r²SCAN predicts that TiSc₂N₃ [I4/mmm, No. 139] has a r2SCAN resistivity of a square wire of width 8 nm at 300 K, including any spin-orbit correction of 25.5 μΩ-cm, an electron transport relaxation time τtr at 300 K (Drude model, r2SCAN, incl. any SOC correction) of 10.6 fs, an electron-phonon resistivity at 77 K in the Ziman approximation of 1.50 μΩ-cm, a Drude plasma frequency from r2SCAN, SOC-corrected where applicable of 5.00 eV, a temperature coefficient of the phonon-limited resistivity at 300 K (r2SCAN, with any spin-orbit correction) of 0.447 % per K and a ρ_max/ρ_min over directions (r2SCAN, SOC-corrected where applicable) of 1.44.